DFT results

NaTbS₂ (space group Fd-3m); r²SCAN; mean atomic volume: 23 Å³/atom
Y₂Pd₂O₇ (space group Fd-3m); r2SCAN+rVV10; mean atomic volume: 12 Å³/atom
Y₄Mg₃Si₂ (space group Amm2); r²SCAN; mean atomic volume: 25 Å³/atom
AgBiS (space group Pnma); r²SCAN; mean atomic volume: 28 Å³/atom